Computed values

Mn substituting for Al at the Σ5 (210)[001] symmetric tilt grain boundary in L12 Al3Sc, 0.89 solute atoms per nm²
functional: r²SCAN
remark: not checked against measurements
minimum E_seg with respect to an equivalent bulk Al₃Sc site (negative if bound): -0.58 eV